crystal, symmetry, system, method, remark, result, experiment
tetragonal cesium bifluoride(112), -, "F termination above Cs2H2F2, from the bulk band edges", HSE06, -, ionization energy 8.47 eV, -
Ba2SiSe4, P21/m, "Si vacancy, in the growth that favours it most", r2SCAN+rVV10 with HSE06 band edges, -, formation energy for EF in the middle of the band gap 0.94 eV, -
Sr5P8, No. 12, "vacant strontium site (VSr), Wyck. 2a, frac. coords. 0 0 0, most defect-favoring growth limit", r2SCAN+rVV10 with HSE06 band edges, -, formation energy for EF in the middle of the band gap 2.18 eV, -
K4Na2Si6O15, C2/c, "Mg on Na's site, in the growth that favours it most", r2SCAN with HSE06 band edges, further charges may be stable, ΔEf(q = +1) with the Fermi energy at the VBM -4.01 eV; ΔEf(q = 0) with the Fermi energy at the VBM 1.77 eV, -
GaAs (gallium arsenide), -, zinc-selenium pair (ZnGa–SeAs), HSE06, -, association energy (> 0 is attractive) for Se_As[+] + Zn_Ga[−] ⇌ (Se_As-Zn_Ga)[0] 0.53 eV, -
CuInS2, Pna21, "(110) surface, ending in CuS over S, from the bulk band edges", r2SCAN, -, ionization energy 5.53 eV, CuInS2 (I-42d): ionisation energy 5.05 eV
Ba4Ti3O10(010), No. 42, "BaO termination above TiO2, from the bulk band edges", r2SCAN, -, ionization energy 3.26 eV, -
LiPuI4, No. 10, -, r2SCAN+rVV10, -, "computed energy band gap of an isolated layer 1.01 eV; computed Eg (monolayer, with SOC) 0.84 eV", -
UPdGa, P-62m, "(10-10) surface, ending in half a plane of UPdGa over Ga", r2SCAN, -, site-projected magnetic moment of the outermost U atoms 2.70 μB, -
ZnGaAlO4, No. 74, silicon substitutional on gallium (SiGa), HSE06, -, donor level (+/0) above Ev 5.05 eV; donor level (+/0) below Ec 0.05 eV, -
BiRuSbO6(10-12), No. 163, "2 O termination above 2 O and RuSb, from the bulk band edges", r2SCAN, -, ionization energy 5.30 eV, -
BaHfN2, No. 129, niobium substitutional on hafnium (NbHf), r2SCAN with HSE06 band edges, -, unpaired electron number in the q = +1 state 0.00; unpaired electron number in the q = 0 state 1, -
LiNbCl6 (lithium hexachloroniobate), No. 148, self-trapped hole, r2SCAN+rVV10, "The perfect crystal gains by a distortion that a defect or a carrier set off in another calculation, so it is probably unstable at 0 K, and these numbers are for the undistorted form", self-trapping energy 0.72 eV; Et − Ev 2.06 eV; strain energy of the distorted lattice 1.34 eV, -
Hg0.867Ti0.133Se, F-43m, random alloy, r2SCAN+rVV10, -, site-averaged size of the atomic-sphere spin moment on titanium 1.19 μB, -
Cr2TeO6, P42/mnm, "(001) surface, ending in CrO2 over TeO2", r2SCAN+U, -, surface energy σ 1.93 J/m², -
BaAl2Ge2, I4/mmm, "(101) surface, ending in Ge over Al", r2SCAN, -, half the trace of the surface stress tensor (tensile positive) 0.1 N/m, -